DFT results

With optB86b-vdW on r2SCAN geometries, we obtain for dissolved Ca in RhAl (Pm-3m) (rich limits set by the pure elements or spontaneous vacancies, ignoring other compounds) (remark: the same calculation in r2SCAN missed its lab check; this route is in doubt) a Q (V_Al mechanism, equilibrium, Rh-rich, from the most stable site) of 1.89 eV and an equilibrium activation energy for diffusion by the Al vacancy mechanism, relative to its most stable site (Al-rich limit) of 3.62 eV.
With PBEsol on r2SCAN geometries, we obtain for dissolved Ca in Al3Sc (Pm-3m) (rich limits set by the pure elements or spontaneous vacancies, ignoring other compounds) (remark: the same calculation in r2SCAN missed its lab check) an equilibrium activation energy for diffusion by the Al vacancy mechanism, relative to its most stable site (Al-rich limit) of 5.04 eV and a Q (V_Al mechanism, equilibrium, Sc-rich, from the most stable site) of 1.89 eV.